At the RPBE level, Ti substituting for Rh at the Σ3 (111)[1-10] symmetric tilt grain boundary in CsCl-type RhAl (one solute atom per 0.61 nm²) (remark: not checked against measurements; the fracture surfaces are metastable) shows a Rice-Wang change in the work of separation per solute atom (negative if embrittling) (solute at its most stable site on either fracture surface) of -0.87 eV. At the PBEsol level, Al-site Ag at the [1-10] symmetric tilt Σ3 (112) grain boundary in CsCl-type RuAl (one impurity atom per 0.87 nm²) (remark: not checked against measurements; a lower, rearranged form isn't counted) shows a Rice-Wang change in the work of separation per solute atom (negative if embrittling) (solute at its most stable site on either fracture surface) of -0.78 eV. According to r²SCAN, N solute at the Cu(111)∥bcc-Ta(110) CSL interface (A = 0.78 nm² per solute, coincidence lattice of 14:10 surface meshes, azimuthal rotation 10.2°, Ta strained by 3.1% and -2.7%) (remark: this method missed its lab check; an idealized interface, with no sites tried inside the Ta; the conductor would break within itself first) has a Rice-Wang change in the work of separation per solute atom (negative if embrittling) (solute on the Ta fracture surface) of -0.77 eV and a change in the work of separation per area (solute on the Ta fracture surface) of -0.16 J/m². According to r²SCAN, interstitial O at the coincidence interface of RuAl(110) with Ti(0001) (one solute atom per 1.26 nm², matched at 10:18 surface cells, rotated by 5.3°, Ti strained by -2.2% and -4.2%) (remark: this method missed its lab check; an idealized interface, with no sites tried inside the Ti; a lower, rearranged form isn't counted; the conductor would break within itself first) has a Rice-Wang change in the work of separation per solute atom (negative if embrittling) (solute on the RuAl fracture surface) of 1.25 eV and a change in the work of separation per area (solute on the RuAl fracture surface) of 0.16 J/m². According to r2SCAN+rVV10, interstitial F at the coincidence interface of Si-terminated CoSi2(111) with two sheets of graphene (one solute atom per 1.10 nm², matched at 3:7 surface cells, rotated by 10.9°, graphene strained by 0.1% and 0.1%) (remark: the same calculation in r2SCAN missed its lab check; an idealized interface, with no sites tried inside the graphene) has a Rice-Wang change in the work of separation per solute atom (negative if embrittling) (solute on the CoSi2 fracture surface) of -0.50 eV and a change in the work of separation per area (solute on the CoSi2 fracture surface) of -0.07 J/m². At the RPBE level, Al at the coincidence interface of Cu(111) with N-terminated TiN(111) (one solute atom per 0.66 nm², matched at 4:3 surface cells, rotated by 30°, TiN strained by -2.4% and -2.4%) (remark: the same calculation in r2SCAN missed its lab check; an idealized interface, with no sites tried inside the TiN) shows a Rice-Wang change in the work of separation per solute atom (negative if embrittling) (solute on the TiN fracture surface) of -0.35 eV. At the RPBE level, H at the coincidence-site-lattice (CSL) interface of Cu(111) and trigonal Ta2N(0001) with Ta termination (0.72 nm² of interface per solute atom, surface cell ratio 13:9, relative rotation 13.9°, residual Ta2N strain -1.2% / -1.2%) (remark: the same calculation in r2SCAN missed its lab check; an idealized interface, with no sites tried inside the Ta2N; the conductor would break within itself first) shows a Rice-Wang change in the work of separation per solute atom (negative if embrittling) (solute on the Ta2N fracture surface) of -0.98 eV. According to RPBE, Si at an Al site of the [1-10] Σ3 (112) symmetric tilt grain boundary in ordered L1_2 Al3Sc (one impurity atom per 1.64 nm²) (remark: not checked against measurements; the cut leaves faces that lie above the crystal's plain ones) has a Rice-Wang change in the work of separation per solute atom (negative if embrittling) (solute left where the cleavage finds it) of -0.15 eV. According to PBEsol, P_Al at the Σ5 (310)[001] STGB of CsCl-type IrAl (one impurity atom per 0.85 nm²) (remark: not checked against measurements) has a Rice-Wang change in the work of separation per solute atom (negative if embrittling) (solute at its most stable site on either fracture surface) of -1.30 eV. According to RPBE, B segregated to the coincidence interface between Mo(110) and Ru(0001) (A = 1.05 nm² per solute, coincidence lattice of 15:16 surface meshes, azimuthal rotation 24.7°, Ru strained by 3% and 0.9%) (remark: the same calculation in r2SCAN missed its lab check; an idealized interface, with no sites tried inside the Ru) has a Rice-Wang change in the work of separation per solute atom (negative if embrittling) (solute on the Ru fracture surface) of -0.01 eV. At the RPBE level, Mo solute at the Ru(0001)∥bcc-Ta(110) CSL interface (A = 0.76 nm² per solute, coincidence lattice of 6:5 surface meshes, azimuthal rotation 19.5°, Ta strained by 0.2% and -1.8%) (remark: the same calculation in r2SCAN missed its lab check; an idealized interface, with no sites tried inside the Ta; the conductor would break within itself first) shows a Rice-Wang change in the work of separation per solute atom (negative if embrittling) (solute on the Ru fracture surface) of -0.24 eV. According to r²SCAN, substitutional Ru on Co sites at the Σ11 (113)[1-10] symmetric tilt grain boundary of fluorite-type CoSi2 (one impurity atom per 0.94 nm²) (remark: not checked against measurements; the host has moments that may be an artifact; the fracture surfaces are metastable) has a Rice-Wang change in the work of separation per solute atom (negative if embrittling) (solute at its most stable site on either fracture surface) of 0.35 eV, a change in the work of separation per area (solute at its most stable site on either fracture surface) of 0.06 J/m² and a free-surface segregation energy from a substitutional site in bulk CoSi2 (negative if bound) (solute at its most stable site on either fracture surface) of -1.12 eV. At the RPBE+D4 level, F at the coincidence interface of Rh(111) with two sheets of graphene (one solute atom per 0.81 nm², matched at 13:16 surface cells, rotated by 13.9°, graphene strained by -1.6% and -1.6%) (remark: the same calculation in r2SCAN missed its lab check; an idealized interface, with no sites tried inside the graphene) shows a Rice-Wang change in the work of separation per solute atom (negative if embrittling) (solute on the graphene fracture surface) of 0.74 eV. At the PBEsol level, S substituting for Al at the coincidence interface of Al-terminated θ-CuAl2(001) with TiN(001) (0.72 nm² of interface per solute atom, surface cell ratio 1:4, relative rotation 0°, residual TiN strain 0.3% / 0.3%) (remark: the same calculation in r2SCAN missed its lab check; an idealized interface, with no sites tried inside the TiN) shows a Rice-Wang change in the work of separation per solute atom (negative if embrittling) (solute on the CuAl2 fracture surface) of -1.63 eV. According to r²SCAN, C at the Σ3 symmetric tilt boundary with (111) boundary plane and [1-10] tilt axis in fcc Ir (one impurity atom per 0.77 nm²) (remark: only its sign was checked against measurements) has a Rice-Wang change in the work of separation per solute atom (negative if embrittling) (solute left where the cleavage finds it) of -0.69 eV and a change in the work of separation per area (solute left where the cleavage finds it) of -0.14 J/m². At the RPBE level, Th at the Ir(111)/TaN(0001) coincidence interface with Ta-terminated WC-type TaN (1.02 nm² of interface per solute atom, surface cell ratio 16:13, relative rotation 13.9°, residual TaN strain 2.7% / 2.7%) (remark: the same calculation in r2SCAN missed its lab check; an idealized interface, with no sites tried inside the TaN; the conductor would break within itself first) shows a Rice-Wang change in the work of separation per solute atom (negative if embrittling) (solute on the TaN fracture surface) of -0.62 eV.